DFT results

We ran r2SCAN+U on LaMgFeSnO6 (Pc) and found that its mean net atomic charge of La from Bader analysis is 2.14 e, its mean net atomic charge of Mg from Bader analysis is 1.77 e, its mean net atomic charge of Fe from Bader analysis is 1.93 e, its mean net atomic charge of Sn from Bader analysis is 2.51 e and its mean net atomic charge of O from Bader analysis is -1.39 e. When Sc2Zn (Cmcm) is calculated with r2SCAN, the electron count per formula unit in the interstitial region is 0.41. When Ta8B11 (Imm2) is calculated with r2SCAN, the 5d orbital population per Ta atom (occupied states) is 3.9, the Ta 5d-band center vs. E_F (occupied states) is -3.92 eV, the 2p orbital population per B atom (occupied states) is 2.5 and the B 2p-band center vs. E_F (occupied states) is -5.51 eV. We ran r2SCAN+U on Fr2NpBr6 (Fm-3m) and found that its formation energy from the elements is -1.90 eV per atom. When SrFe4O8 (P-1) is calculated with r2SCAN+U, the average Bader volume of Sr is 19.5 Å3, the average Bader volume of Fe is 7.3 Å3 and the average Bader volume of O is 14.9 Å3. We ran r2SCAN on Y2CuSb (Amm2) and found that its g(E_F) is 0.47 per eV per atom. When ZrTeS2 (P2_1/m) is calculated with r2SCAN+rVV10, the modulus of rigidity is 24.4 GPa, the Young's modulus of elasticity is 61.0 GPa, the ν is 0.25, the density ρ is 5.04 g/cc, the modulus of hydrostatic compression is 35.2 GPa and the A_U is 2.6. We ran r2SCAN on Ti4TaRh5 (P4/mmm) and found that its CIE L* is 77, its redness (a*) is 1, its b* value is 2 and its C*_ab is 2. When TiMn6Ge6 (P6/mmm) is calculated with r2SCAN, the Ti 3d contribution to N(E_F) in states per eV per Ti atom is 0.94, the Mn 3d contribution to N(E_F) in states per eV per Mn atom is 0.33, the Ge 4s contribution to N(E_F) in states per eV per Ge atom is 0.018 and the Ge 4p contribution to N(E_F) in states per eV per Ge atom is 0.13. When Tb4IrIn (F-43m) is calculated with r2SCAN, the Tb–Ir nearest-neighbor distance is 2.81 Å, the shortest In–In distance is 3.19 Å and the Tb–In nearest-neighbor distance is 3.25 Å. We ran r2SCAN on Rb5ErMo4O16 (P2/c) and found that its mean net atomic charge of Rb from Bader analysis is 0.89 e, its mean net atomic charge of Er from Bader analysis is 2.28 e, its mean net atomic charge of Mo from Bader analysis is 2.69 e and its mean net atomic charge of O from Bader analysis is -1.09 e. We ran r2SCAN on V3Rh3Pt2 (Immm) and found that its net spin moment is 0.00 μB per atom. We ran r2SCAN on La3CuAg2 (P4/mmm) and found that its V/N is 26.6 Å³ per atom. We ran r2SCAN on ErNiGa4 (Cmcm) and found that its Ni–Ga nearest-neighbor distance is 2.32 Å, its shortest Ga–Ga distance is 2.59 Å and its Er–Ga nearest-neighbor distance is 2.86 Å. When ScAgGe (P-62m) is calculated with r2SCAN, the average Bader volume of Sc is 11.9 Å3, the average Bader volume of Ag is 20.3 Å3 and the average Bader volume of Ge is 22.9 Å3. When Y2Ni2Al3 (C2/m) is calculated with r2SCAN, the Ni–Al nearest-neighbor distance is 2.44 Å and the Y–Ni nearest-neighbor distance is 2.84 Å. When C13H24OS2 (P2_1) is calculated with r2SCAN+rVV10, the mean net atomic charge of C from Bader analysis is -0.02 e, the mean net atomic charge of H from Bader analysis is 0.02 e, the mean net atomic charge of O from Bader analysis is -1.33 e and the mean net atomic charge of S from Bader analysis is 0.60 e. We ran r2SCAN+rVV10 on Rb8PaO6 (R-3) and found that its 4p orbital population per Rb atom (occupied states) is 5.9, its Rb 4p-band center vs. E_F (occupied states) is -11.73 eV, its 6d orbital population per Pa atom (occupied states) is 1.7, its Pa 6d-band center vs. E_F (occupied states) is -2.68 eV, its 5f orbital population per Pa atom (occupied states) is 1.5 and its Pa 5f-band center vs. E_F (occupied states) is -1.76 eV. When LaMoPO (P4/nmm) is calculated with r2SCAN, the ε_2^inter(0.5 eV) is 6.0, the ε_2^inter(0.75 eV) is 4.7, the ε_2^inter(1 eV) is 5.4, the ε_2^inter(1.25 eV) is 5.8, the ε_2^inter(1.5 eV) is 7.1 and the ε_2^inter(2 eV) is 16. We ran HSE06 on MgFeCrO4 (Imma) and found that its calculated E_gap is 2.74 eV. We ran r2SCAN on Y2Ru3Si5 (P4/mnc) and found that its ρ × λ (worst axis) is 66.7 ×10⁻¹⁶ Ω m². When Cr4GeSe8 (F-43m) is calculated with r2SCAN, the net spin moment is 0.00 μB per atom. We ran r2SCAN on La3MgAl2 (P-3m1) and found that its average Bader volume of La is 27.3 Å3, its average Bader volume of Mg is 21.1 Å3 and its average Bader volume of Al is 34.9 Å3. We ran r2SCAN + SOC on Fr2CuF6 (I4/mmm) and found that its Cu orbital moment for magnetization along the c axis is 0.052 μB and its orbital moment of Cu for a-axis magnetisation is 0.015 μB.